Crystal, Symmetry, Method, Remark, Heat of formation [eV per atom], experiment
cubic Au3Sn, "Fm-3m, No. 225", HSE06, -, -0.01, -
Nb2W3S2Se8, P3m1, rev-vdW-DF2, -, -0.58, -
monoclinic MoCo2PtSi5, "Cm, No. 8", PBEsol, -, -0.49, -
monoclinic AgInOS, "P21/c, No. 14", MACE-MPA-0 (machine-learned potential), doubtful, -0.83, -
η-TiNi3, -, BEEF-vdW, -, -0.47, "formation enthalpy -139.3 kJ/mol, or -0.3609 eV/atom (hexagonal, 298 K)"
tetragonal Hf4NiP, "P4/mcc, No. 124", PBEsol, -, -0.69, -
Cu2ZnPbSe4, I-42m, r2SCAN, -, -0.42, -
monoclinic YbNi2O4, "C2/m, No. 12", r2SCAN, -, -1.68, -